Calculated properties

formula & space group & system & method & remark & result \\
\hline
1T-hafnium(IV) selenide & P$\bar{3}$m1, no. 164 & - & optB88-vdW & without LO-TO splitting & highest optical phonon frequency at Γ 209 cm⁻¹ \\
In3 Li1 & Pm$\bar{3}$m, no. 221 & same cell size and shape as YIn$_{3}$ & PET-OMAD-S (machine-learned potential) & - & bulk modulus K 31 GPa \\
Al3 In1 P4 & P$\bar{4}$3m, no. 215 & -0.5% biaxial strain parallel to (001) & PBEsol & - & volumetric mass density 3.091 g/cm3; average nearest-neighbour interatomic distance 2.391 angstrom; shortest Al–X distance (X in the first shell) 2.374 angstrom; d$_{max}$ from Al to its first coordination shell 2.374 angstrom; strain perpendicular to the (001) plane 0.533 % \\
Al6 Co1 Ru3 & P3m1, no. 156 & +0.5% axial strain in the [1$\bar{1}$00] direction & PBEsol & - & length of lattice vector a 4.141 angstrom; length of lattice vector c 10.02 angstrom; volumetric mass density 5.867 g/cm3; average nearest-neighbour interatomic distance 2.470 angstrom; shortest Ru–X distance (X in the first shell) 2.460 angstrom; d$_{max}$ from Ru to its first coordination shell 2.852 angstrom \\